First-principles data

Zr2TiNbN4(11-20) surface (P-6m2, #187), 4.6-Å-thick slab | BEEF-vdW | work function φ 3.81 eV
RuCo4Ni(010) surface (Amm2, #38), 7.5-Å-thick slab | HSE06 hybrid DFT (remark: doubtful) | work function φ 4.22 eV
V8Mo (I4/mmm), (100) surface, 4.5 Å film | r²SCAN+SOC | work function φ 3.76 eV
PtCuZn3 (C2/c), (001) surface, 8.7 Å film | DFT (PBEsol) | work function φ 4.81 eV
Au2CuIn(100) surface (I4/mmm, #139), 6.3-Å-thick slab | BEEF-vdW | work function φ 4.65 eV
Cr4Ru(100) surface (I4/m, #87), 12.8-Å-thick slab | OFR2 | work function φ 4.27 eV
HfRhCuAl(110) surface (F-43m, #216), 6.6-Å-thick slab | optPBE-vdW | work function φ 4.17 eV
CaRu2Ga3(110) surface (Cmcm, #63), 18.1-Å-thick slab | DFT (PBEsol) | work function φ 3.84 eV
AgCuO2(001) surface (P2_1/c, #14), 12.0-Å-thick slab | r2SCAN meta-GGA | work function φ 5.52 eV
MnNi3Zn2(10-10) surface (P-3m1, #164), 7.0-Å-thick slab | DFT (PBEsol) | work function φ 4.47 eV
Zr2Sb (I4/mmm), (100) surface, 4.1 Å film | HSE06 hybrid DFT | work function φ 3.58 eV
YInBi2, (110)-oriented slab, t ≈ 9 Å, outermost Y atoms replaced with Lu | r2SCAN meta-GGA | work function φ 3.88 eV
FeCoNi, (001) film, about 11 Å thick (on the ordered crystal's own axes), with Al for the outermost Fe | HSE06 hybrid DFT | work function φ 4.01 eV
CuAuO2(10-10) surface (P6_3/mmc, #194), 12.9-Å-thick slab | r2SCAN meta-GGA | work function φ 5.89 eV
VNiGe(110) surface (P2_1/m, #11), 11.3-Å-thick slab | DFT-LDA | work function φ 4.29 eV
ScAuAgGa (F-43m), (110) surface, 9.2 Å film | DFT-LDA | work function φ 4.31 eV